Computed values

r²SCAN+rVV10 run on Sn5Te6 in R-3m, No. 166 finished: energy of the lowest-lying plasmon = 15.09 eV, width of the energy range where the principal components of Re ε differ in sign = 0.00 eV
DFT-r2SCAN run on SrB2O4 in Pbcn, No. 60, evaluated at temperature T = 300 K finished: upper cut-off frequency enclosing 50% of the integrated spectral thermal conductivity κ(ω) for 100 nm grains = 213 cm-1
r²SCAN+rVV10 run on Ba2MgPt in P3m1, No. 156 finished: magnetic moment per atom = 0.01 μB per atom
DFT-r2SCAN run on Ba2YbTaO6 in R-3, No. 148 finished: me* = 13.00 m_e